{"compound": "Au2ORb4(010) surface", "space_group": "C2/m", "system": "10.8 Å thick film", "method": "r2SCAN+D3(BJ)", "electron affinity [eV]": 1.71}
{"compound": "CaI6Th", "space_group": "C2/m", "system": "freestanding sheet, layer number N = 1", "method": "DFT-r2SCAN", "electron affinity [eV]": 3.42}
{"compound": "In2PAs", "space_group": "Pmn21", "system": "(100) surface, 10.6 Å film", "method": "DFT-PBEsol", "electron affinity [eV]": 4.15}
{"compound": "As4Ba3Mg2(010) surface", "space_group": "C2/m", "system": "6.8 Å thick film", "method": "DFT-HSE06", "electron affinity [eV]": 2.98}
{"compound": "monoclinic Cu2SiS3", "space_group": "Cc", "system": "(010) surface, 5.5 Å film", "method": "HSEsol", "electron affinity [eV]": 5.59}
{"compound": "Al2GaPSb2(100) surface", "space_group": "Imm2", "system": "10.5 Å thick film", "method": "vdW-DF2", "electron affinity [eV]": 4.12}
{"compound": "TaVMo2O11", "space_group": "R3m", "system": "sheet, 2 layers", "method": "r2SCAN+rVV10", "remark": "doubtful", "electron affinity [eV]": 7.90}
{"compound": "GeInTe3", "space_group": "P-31m", "system": "freestanding sheet, 2 monolayers", "method": "DFT-r2SCAN", "electron affinity [eV]": 4.39}